Computed values

[PBEsol] Pt4La4Sb3As (Imm2, no. 44) (remark: doubtful: the cell and its end members may not have kept one structure): mixing energy relative to LaPtAs and LaPtSb in the P63/mmc structure = 8.056 meV per atom